amorphous InGaZnO4, O atom (bonded to 1 In, 1 Ga and 2 Zn; to 1 Ga and 2 Zn without the defect; 3.64 Å from the defect) at an O vacancy holding one H (charge -1; as H on metal; the missing O was bonded to 1 In, 2 Ga and 1 Zn; nearest metals Ga at 1.8 Å, Ga at 2.1 Å, In at 2.3 Å, Zn at 2.4 Å and In at 3.7 Å) by LAK on r2SCAN geometries (remark: such values missed their lab check; a learned potential made the glass; metals trap two of the electrons, and in HSE06 such forms are almost never as stable as charge +1) => quadrupole coupling C_Q of ¹⁷O -4.00 MHz